{"compound": "silicon-I", "system": "Ge_Si–Se_Si complex, charge +2, atom: Se with 3 Si at 2.49 Å and 1 Ge at 2.62 Å, part of the defect", "method": "PBEsol ΔSCF on r2SCAN geometries", "remark": "such values missed their lab check, which had only other elements; one k-point can split like atoms by about 0.3 eV; less sure, as charge may have moved towards the hole", "core-level Se 3d binding-energy shift (relative to Se on Si's site at charge 0) [eV]": 1.11}
{"compound": "monolayer WSe2 capped with amorphous HfO2", "system": "Se atom (bonded to 3 W at 2.50 to 2.55 Å; 3.1 Å from the defect's centre; 1.7 Å into the monolayer WSe2 from the interface) at a Se vacancy (charge -1; spin moment 1 μB; 1.6 Å into the monolayer WSe2 from the interface) in a stack", "method": "r2SCAN ΔSCF on HSE06+D3(BJ) geometries", "remark": "atoms' shifts narrowly missed their lab check; one small model of the interface; the mean of any spin-split line", "core-level Se 3d binding-energy shift (relative to the same atom without the defect) [eV]": -0.32}
{"compound": "2H-tungsten diselenide", "system": "N_Se–N_Se complex, 2H polytype, at the measured lattice, charge 0, atom: Se with 3 W at 2.54 to 2.58 Å and 2 N at 3.21 to 3.22 Å, 3.2 Å from the defect", "method": "r2SCAN ΔSCF", "remark": "such values missed their lab check, which had only other elements", "core-level Se 3d binding-energy shift (relative to the perfect crystal) [eV]": -0.24, "initial-state part of the Se 3d shift (relative to the perfect crystal) [eV]": -0.19, "final-state (screening) part of the Se 3d shift (relative to the perfect crystal) [eV]": -0.05}